Calculated properties

NaRbS in P-6m2, no. 187
functional: HSE06
calculated Eg (direct): 2.837 eV

ScGaInP3 in P6_3mc, no. 186
functional: AM05
calculated Eg (direct): 0.916 eV

rocksaline MoMgN2, [0001] axis strained uniaxially by -2%
functional: r2SCAN
calculated Eg (direct): 1.692 eV

GaPbIO6 in P312, -0.5% biaxial strain in the (0001) plane
functional: DD-r2SCANH
calculated Eg (direct): 4.490 eV

Zn5S3Te2 in C2, no. 5, [010] axis strained uniaxially by +1.5%
functional: HSE06
calculated Eg (direct): 2.430 eV
strain energy: 0.852 meV atom⁻¹
uniaxial stress σ (positive in tension): 0.796 GPa

Sn3Ti2S7Se3 in P3m1, no. 156, [11-20] axis strained uniaxially by -0.75%
functional: HSE06+D3(BJ)
calculated Eg (direct): 0.858 eV
strain energy: 0.620 meV atom⁻¹
uniaxial stress σ (positive in tension): -1.168 GPa

SnGaAuS4 in I-4, no. 82, at the lattice parameters of AgGaSnS4
functional: HSE06
calculated Eg (direct): 1.893 eV

h-MgO in P63/mmc, at 2 GPa
functional: HSE06
calculated Eg (direct): 5.152 eV
lab value: MgO (Fm-3m) at ambient pressure: band gap 7.83 eV

SnTiAl4O10 in Amm2, no. 38
functional: HSE06
calculated Eg (direct): 5.213 eV

ZnMg3SeTe3 in Cm, no. 8, (100) plane strained biaxially by -0.75%
functional: DSH
calculated Eg (direct): 3.120 eV

Cd2Zn3S4Se in I-4m2
functional: vdW-DF2
calculated Eg (direct): 0.717 eV

NbSe2H in R3m, no. 160, at the lattice parameters of NbS2H
functional: SOGGA
calculated Eg (direct): 1.608 eV

In2AlP2As in I-4m2, on the lattice of Ga2AlP2As
functional: HSE06
calculated Eg (direct): 2.293 eV

Hf2N2S in Immm, no. 71
functional: HSE06
calculated Eg (direct): 3.235 eV

disilicon dinitride oxide in Cmc2_1, no. 36, uniaxially strained by -1.5% along [001], zero transverse strain
functional: HSE06
calculated Eg (direct): 6.699 eV

SrCuTeF in P4/nmm
functional: r2SCANh
calculated Eg (direct): 2.514 eV